{"formula": "SrLuCuSeS2", "sg": "Cmcm", "xc": "r2SCAN", "electron effective mass along [100] [m0]": 0.35, "electron mass parallel to the c-axis [m0]": 1.0, "electron effective mass me* along the b direction [m0]": 1.2}
{"formula": "ordered Rb0.5Na0.5SrBr3", "sg": "R3, rhombohedral", "xc": "r²SCAN+rVV10", "electron mass m* in the basal (ab) plane [m0]": 0.37, "electron mass parallel to the c-axis [m0]": 0.39}
{"formula": "Ti4MnFe3", "sg": "P4/mmm", "xc": "r2SCAN", "net magnetization [μB per atom]": 0.00}
{"formula": "MnCr2Ti3(PO4)6", "sg": "P1", "xc": "r²SCAN+U", "P 3p orbital occupancy per atom": 1.0, "P 3p-band center vs. VBM (occupied states) [eV]": -7.66, "O 2p orbital occupancy per atom": 5.0, "O 2p-band center vs. VBM (occupied states) [eV]": -5.45}
{"formula": "MnAu5Zn4", "sg": "P4/mmm, tetragonal", "xc": "r2SCAN", "spectral reflectance R(λ) at 450 nm [%]": 60, "spectral reflectance R(λ) at 550 nm [%]": 63, "spectral reflectance R(λ) at 633 nm [%]": 75, "spectral reflectance R(λ) at 650 nm [%]": 78}
{"formula": "Na3MnPu2Se6", "sg": "C2/m, monoclinic", "xc": "r²SCAN+rVV10", "Mn 3d orbital occupancy per atom": 5.3, "manganese 3d band centre (filled states only, Fermi level at zero) [eV]": -3.34, "Pu 6d orbital occupancy per atom": 2.2, "Pu 5f orbital occupancy per atom": 5.2, "plutonium 5f band centre (filled states only, Fermi level at zero) [eV]": -1.40, "Se 4p orbital occupancy per atom": 4.7}
{"formula": "Pu2Rh3P", "sg": "R-3m, rhombohedral", "xc": "r2SCAN", "maximum spin moment within an atomic sphere [μ_B]": 4.45}
{"formula": "Mg4Ag2Ga", "sg": "R-3m, rhombohedral", "xc": "r2SCAN", "L* value": 92, "CIE 1976 a* coordinate": -1, "CIELAB b*": 0.00, "metric chroma C*ab": 1}
{"formula": "SrSnTa2O7", "sg": "I-4m2", "xc": "r2SCAN", "average QTAIM atomic volume of Sr [Å³]": 15.4, "average QTAIM atomic volume of Sn [Å³]": 25.1, "average QTAIM atomic volume of Ta [Å³]": 9.1, "average QTAIM atomic volume of O [Å³]": 15.0}
{"formula": "Ca3Pd4Bi2As2", "sg": "P-3m1, trigonal", "xc": "r2SCAN", "Pd 4d orbital occupancy per atom": 9.5, "palladium 4d band centre (filled states only, Fermi level at zero) [eV]": -2.94, "Bi 6s orbital occupancy per atom": 1.8, "bismuth 6s band centre (filled states only, Fermi level at zero) [eV]": -11.27, "Bi 6p orbital occupancy per atom": 3.3, "bismuth 6p band centre (filled states only, Fermi level at zero) [eV]": -3.25}
{"formula": "lead cobalt tungstate", "sg": "C2/m, monoclinic", "xc": "r²SCAN+U", "average QTAIM atomic volume of Pb [Å³]": 19.0, "average QTAIM atomic volume of Co [Å³]": 8.9, "average QTAIM atomic volume of W [Å³]": 8.4, "average QTAIM atomic volume of O [Å³]": 12.1}
{"formula": "LiNbAs2O7", "sg": "P1", "xc": "r2SCAN", "Vzz(Li) [×10²¹ V/m²]": 0.16, "ηQ(Li)": 0.46, "magnitude of e²qQ/h at the Li site [MHz]": 0.155, "highest-frequency Li NQR line [MHz]": 0.080, "Vzz(Nb) [×10²¹ V/m²]": 7.24, "ηQ(Nb)": 0.38}